formula  case  functional  remark  result
2H-tungsten disulphide  complex formed by a substitutional tantalum impurity at the tungsten site and the hydrogen interstitial (Ta_W–H_i), 2H polytype, at the measured lattice, charge 0, atom: W with 1 H at 1.83 Å and 6 S at 2.39 to 2.44 Å, 1.8 Å from the defect  HSE06 ΔSCF on r2SCAN geometries  such values missed their lab check, which had only other elements  W 4f core-level shift relative to the perfect crystal 0.37 eV
monoclinic HfO2(010) between W(110) electrodes  W atom (bonded to 10 W at 2.65 to 3.15 Å and 1 Hf at 3.15 Å; 3.8 Å from the defect's centre; in the electrode's outer plane) at N on O's site (1.5 Å outside the electrode's outer plane) in a stack  LAK ΔSCF on r2SCAN geometries  atoms' shifts narrowly missed their lab check; one small model of the interface; atoms move off their sites  ΔBE (W 4f, same atom, with defect minus without) -0.53 eV